Calculations on hexagonal Ti4RuAlC2 (P-6m2) with MS1 yield an E_f of -0.7 eV atom⁻¹.
With PBEsol0, we obtain for Cs4MgCdSi2 (C2/m) a theoretical bandgap energy of 1.3 eV.
With PET-OMat-S (machine-learned potential), we obtain for tetragonal MoRhCo6 (P4/mmm) (remark: without LO-TO splitting) a top zone-centre optical mode of 222 cm^-1.
With LDA, we obtain for α-AgGaO2 (R-3m) (+1.6% uniaxial strain along [0001]) (remark: doubtful) a hole effective mass (harmonic mean over directions) of 0.612 mₑ.